Computed values

clean monoclinic ZrO₂(1̄11), ordered monolayer of the thiol C10H5F17S (R-SH → RS* + H*, R = 1H,1H,2H,2H-perfluorodecyl, H* on a surface anion), areal density 3.38 nm⁻², 3-molecule supercell by rev-vdW-DF2 (remark: not checked against measurements; protons moved, so the layer isn't quite the equation's product) -> per-molecule reaction energy ΔE_r (from the uncoated surface and gaseous reactant, ΔE_r < 0 favorable) -1.81 eV, reaction energy per unit area relative to the uncoated surface and gas-phase molecules (negative = favorable) -6.1 eV/nm²
α-quartz SiO₂, B_{Si}–C_{O} complex, charge -1, spin 1, about C1 symmetry, nucleus: O with 1 B at 1.47 Å and 1 Si at 1.58 Å, 2.48 Å from the atom with the most spin by HSE06 -> smallest-magnitude principal value of the ¹⁷O hyperfine tensor -10.2 MHz, ¹⁷O HFC principal value A_ii (second largest in magnitude) -10.9 MHz, largest-magnitude principal value of the ¹⁷O hyperfine tensor -21.4 MHz, core-polarization contribution to the ¹⁷O isotropic hyperfine coupling constant 2.94 MHz
amorphous phase of In-Ga-Zn-O with 5:1:3 cation stoichiometry, O atom (bonded to 2 In and 2 Zn at 1.89 to 2.29 Å), pristine structure from quench run 4 by r²SCAN (remark: such values missed their lab check; a learned potential made the glass) -> NQCC C_Q for ¹⁷O 1.85 MHz, EFG tensor asymmetry 0.39
PH₃ on β-Si₃N₄(0001) with 6.0 F and 6.0 NH per nm², undissociated, 0.67 molecules/nm² by r²SCAN+rVV10 (remark: not checked against measurements) -> adsorption energy (negative if bound) -0.31 eV
H2 adsorbed on fluorinated rutile TiO2(110), with 5.2 terminal F and 5.2 bridging F per nm², coverage 0.87 per nm², intact by HSE06-D3//r²SCAN+rVV10 (remark: not checked against measurements; depends on the slab's thickness; the surface is metastable, as it has a lower form) -> adsorption energy (negative if bound) -0.08 eV
hydroxylated m-HfO₂(1̄11) slab with 2.3 singly coordinated and 2.3 bridge-bonded OH groups per nm² of surface, surface O atom (bonded to 2 Hf, and to C of the adsorbate; 0.4 Å below the adsorbate-free surface's top heavy atom) beside reacted CF2 (split into CHF (with H from the slab, on O) and F (on Hf)), surface coverage 0.76 nm⁻² by r²SCAN on r²SCAN+rVV10 geometries (remark: other products may be lower) -> net Bader charge of the oxygen atom in the ground state -1.29 e
amorphous phase of In-Ga-Zn-O with 2:1:1 cation stoichiometry, H atom (neighbours In at 1.88 Å (which has 5 O), In at 1.93 Å (4 O); nearest O at 2.52 and 2.66 Å) at interstitial H (charge -1; as H on metal; nearest metals In at 1.9 Å, In at 1.9 Å, In at 2.9 Å, Zn at 3.3 Å and Ga at 3.4 Å) by r²SCAN (remark: such values missed their lab check, which had only other elements; a learned potential made the glass; usually not the lowest form at this charge) -> ²H QCC (C_Q) 0.069 MHz, EFG tensor asymmetry 0.09
Rh [Fm3̄m, cubic], free-standing (111) slab, 1.32 nm thick,, thickness of 6 atomic planes by RPBE on rescaled r²SCAN geometries (remark: functionals differ widely on its moments) -> maximum magnetic moment per atomic site 0.00 μ_B
bare (0001) face of ruthenium, (cyclopentadienyl)tris(dimethylamido)hafnium adsorbed on a full inhibitor layer of acetylacetone (enol) (bound by Hacac → C5H7O2* + ½ H2; 2.5 per nm²), supercell area of 1.57 nm² by r²SCAN+rVV10 (remark: not checked against measurements) -> E_ads of the molecule (negative = bound) -1.03 eV
the reaction Mo(CH2CHCH2)Cp(CO)2* → Mo(CH2CHCH)Cp(CO)2* + H* on Mo(110) precovered with 1.7 (Cp) per nm², 1.75 nm² cell by r²SCAN+rVV10//rev-vdW-DF2 (remark: the same calculation in rev-vdW-DF2 missed its lab check on clean surfaces' barriers; no saddle, as the path falls straight to the products) -> apparent barrier along the proposed path, referenced to the gas-phase reactant -5.48 eV
dissociation of adsorbed SiCl₂I into SiClI* and Cl* on Si-terminated TaSi₂(101̄2) by harmonic transition-state theory on r²SCAN+rVV10//rev-vdW-DF2 (remark: the same calculation in rev-vdW-DF2 missed its lab check on barriers) -> log10(k_1/s⁻¹), forward step, T = 200 °C 9.9, log10(k_1/s⁻¹), forward step, T = 300 °C 10.3, log10(k_1/s⁻¹), forward step, T = 400 °C 10.6, log10(k_rev/s⁻¹) at 300 °C, per site at unit coverages 8.2
In [I4/mmm, tetragonal], body-centred tetragonal structure, in tension along [100], other stresses relaxed by r²SCAN (remark: in r2SCAN the structure is unstable, or nearly so, even before it's strained; so low a stress is rough, and there may be a later peak; past the peak, where the crystal may have given way) -> true tensile stress at 2.8% strain 0.28 GPa
gas-phase dissociation GeH2(SMe2)⁺ → GeH(SMe2) + H⁺ by ωB97M-V//ωB97X-D3(BJ) (remark: not checked against measurements) -> energy of dissociation at 0 K 9.19 eV
otherwise clean Si(001)-2×1 with an in-plane strain of +3.0%, reaction BH2* → BH* + H* (decomposition of an adsorbed fragment; the group's H moves to a surface Si atom that is three or more bonds from its site, and its B atom bonds to a surface Si atom that is two bonds from its site) at the two atoms of one dimer (Si-BH2 and Si-H), surface supercell of 2.51 nm² by RPBE//r²SCAN+rVV10 (remark: r2SCAN+rVV10 missed its lab check on barriers; a bare dimer is flat rather than buckled in some state; a spin crossing wasn't calculated; on this stretched face a flat dimer may be lower; the surface rearranged as it relaxed) -> activation barrier 2.14 eV
aqueous cleavage of the Si-P bond of SiH2(OH)-PH2 (a cluster model of phosphorus-doped silicon) by F⁻, explicit solvation by 3 further H2O, 1 mol dm⁻³ etchant, by an associative mechanism by DLPNO-CCSD(T)/CBS//B3LYP-D4 plus ωB97M-V/SMD solvation (remark: this method missed its lab check) -> Gibbs free energy of the reactant complex relative to the separated reactants at 25 °C 24.0 kJ/mol, free energy of the Si–F bond-forming transition state TS1 relative to the isolated reactants at 25 °C 44.6 kJ/mol, Gibbs free energy of the first intermediate (adduct) relative to the separated reactants at 25 °C 31.9 kJ/mol, Gibbs free energy change ΔG on going from the separated reactants to the second TS (Si–P scission) at 25 °C 41.5 kJ/mol, G_rel of intermediate 2 after bond scission and attachment of a new group to the center (25 °C, reference: separated reactants) 26.6 kJ/mol, ΔG‡ for H transfer via TS3 measured from the separated reactants at 25 °C 30.3 kJ/mol
a-InGaZnO₄ at a low density of 5.24 g/cm³, Ga atom (bonded to 4 O; 3.96 Å from the defect) at interstitial H (charge -1; as a hydroxyl; nearest metals Ga at 2.5 Å, In at 2.6 Å, Zn at 2.8 Å, In at 3.0 Å and In at 3.1 Å) by LAK on r²SCAN geometries (remark: such values missed their lab check; a learned potential made the glass; metals trap two of the electrons, and in HSE06 such forms are almost never as stable as charge +1) -> C_Q(⁷¹Ga) -14.2 MHz